Computed values

With strained cells' levels (r2SCAN, without spin-orbit coupling), we obtain for Rb4HgGa12Sb6P4 [No. 217] (temperature: 900, bands: hse06, carriers: electrons, doping: 19) a CBM deformation potential E_def of 2.2 eV. Calculations on BeSi3H6 [No. 2] with DFT-HSE06 yield a theoretical E_g^dir of 3.20 eV. With DFT-HSE06, we obtain for LaGd4Y3O8Te2F4 [No. 99] a magnetic moment of 0.00 μB per atom. With DFT-r2SCAN, we obtain for a (110)-oriented surface of Ti2VTc [No. 225] an electron work function of 4.45 eV. Calculations on Nb2H3 [No. 43] with DFT-r2SCAN yield a magnetic moment of 0.00 μB per atom. Calculations on BiIn3Te2 [No. 139] with the Boltzmann equation for a metal (r2SCAN, scaled by Ziman's formula, with PBEsol's spin-orbit correction) yield a phonon-limited resistivity at 77 K from the Ziman formula (r2SCAN, including any spin-orbit correction) of 6.68 μΩ·cm. Calculations on 2H-silver gallium oxide (carriers: holes) with PBEsol, with HSE06's band energies yield a percentage of hole resistivity due to acoustic phonon scattering (rounded to the nearest 5%) of 15 % and a HSE06 valence-band density-of-states mass of 7.02 m₀. Calculations on Tl2SrO2 [No. 164] with DFT-r2SCAN yield a formation energy per atom of -1.62 eV/atom.